Compound	Space group	Theory	ν (Hill average)	Polycrystalline longitudinal elastic wave velocity vl [km/s]	Transverse acoustic velocity vT in polycrystalline form [km/s]	Debye temperature (elastic) [K]
Ti3NbN4	Pm-3m	r²SCAN	0.227	9.639	5.729	880.4
LiCu3TiTe4	P-43m	HSEsol+SOC	0.331	3.306	1.661	191.1
LuNbO4	F-43m	BEEF-vdW	0.427	5.263	1.881	201.1
NbIr7	Fm-3m	GGA-PBEsol	0.245	5.637	3.276	445.5